Calculated properties

At the HSE06//r²SCAN+rVV10 level, the removal of one surface atom as TiF4(g) on hydroxylated anatase TiO2 (001) surface, terminal OH density 4.7 nm⁻², following replacement of 3.1 OH nm⁻² by F (1.28 nm² cell) (remark: not checked against measurements; a rebuilt layer, which a real surface needn't reach; an upper bound) shows a removal energy at the easiest site found, with any ligands taken from the surface of 5.80 eV. According to HSE06//r²SCAN+rVV10, the removal of one surface atom as SiF(g) on Si0.5Ge0.5(100)-(2×1), with one Cl on each dimer atom, after replacing 3.3 Cl per nm² by F (1.23 nm² cell) (remark: not checked against measurements; an upper bound; one random arrangement of the alloy) has a removal energy at the easiest site found, with any ligands taken from the surface of 5.22 eV. According to RPBE//r²SCAN+rVV10, the removal of one surface atom as Mo(g) on clean Mo(110) surface after uptake of 14.3 F atoms/nm² (0.84 nm² cell) (remark: not checked against measurements; an upper bound) has a removal energy at the easiest site found, with any ligands taken from the surface of 6.01 eV. According to HSE06//r²SCAN+rVV10, the removal of one surface atom as MoCl5(g) on MoS2 monolayer with Cl on 8.6 S sites per nm² (1.40 nm² cell) (remark: not checked against measurements; a rebuilt layer, which a real surface needn't reach; an upper bound; its electronic state is in doubt) has a removal energy at the easiest site found, with any ligands taken from the surface of 7.81 eV. At the RPBE//r²SCAN+rVV10 level, the removal of one surface atom as InBr3(g) on initially bare amorphous InGaZnO4 surface after substitution of 2 Br for each of 6.0 O atoms per nm² (1.16 nm² cell) (remark: not checked against measurements; a rebuilt layer, which a real surface needn't reach; an upper bound; one patch of a glass that a learned potential made) shows a removal energy at the easiest site found, with any ligands taken from the surface of 1.27 eV. According to r²SCAN+rVV10, the removal of one surface atom as CuBr(g) on clean Cu(111) surface after uptake of 6.1 Br atoms/nm² (0.66 nm² cell) (remark: not checked against measurements; an upper bound) has a removal energy at the easiest site found, with any ligands taken from the surface of 4.71 eV. At the rev-vdW-DF2//r²SCAN+rVV10 level, the removal of one surface atom as Ir(g) on clean Ir(111) surface after uptake of 3.9 Cl atoms/nm² (0.76 nm² cell) (remark: not checked against measurements; an upper bound) shows a removal energy at the easiest site found, with any ligands taken from the surface of 8.29 eV. At the RPBE//r²SCAN+rVV10 level, the removal of one surface atom as GeH2(g) on H-adsorbed Ge(100) (θ = 9.4 H/nm², clean starting surface: p(2×2), buckled dimers) (1.28 nm² cell) (remark: not checked against measurements; a rebuilt layer, which a real surface needn't reach; an upper bound) shows a removal energy at the easiest site found, with any ligands taken from the surface of 2.72 eV. At the rev-vdW-DF2//r²SCAN+rVV10 level, the removal of one surface atom as H2O(g) on initially bare bixbyite Y2O3(111) surface at an adsorbed HF coverage of 1.5 nm⁻² (1.94 nm² cell) (remark: not checked against measurements; an upper bound) shows a removal energy at the easiest site found, with any ligands taken from the surface of 3.11 eV. According to rev-vdW-DF2//r²SCAN+rVV10, the removal of one surface atom as SiCl(g) on Si(110) bearing one H per top Si atom, following adsorption of 0.8 HCl per nm² (1.25 nm² cell) (remark: not checked against measurements; a rebuilt layer, which a real surface needn't reach; an upper bound) has a removal energy at the easiest site found, with any ligands taken from the surface of 5.25 eV. At the RPBE//r²SCAN+rVV10 level, the removal of one surface atom as PtCl2(g) on initially bare Pt(110), after adsorbing 2.3 Cl per nm² (0.87 nm² cell) (remark: not checked against measurements; an upper bound; its electronic state is in doubt; r2SCAN+rVV10's magnetism here may be an artefact) shows a removal energy at the easiest site found, with any ligands taken from the surface of 3.40 eV. At the rev-vdW-DF2//r²SCAN+rVV10 level, the removal of one surface atom as RuF(g) on O-precovered Ru(0001) (θ_O = 0.25 ML, hcp hollows, 2×2) with F adsorbed at 7.9 atoms/nm² (1.01 nm² cell) (remark: not checked against measurements; an upper bound) shows a removal energy at the easiest site found, with any ligands taken from the surface of 7.16 eV.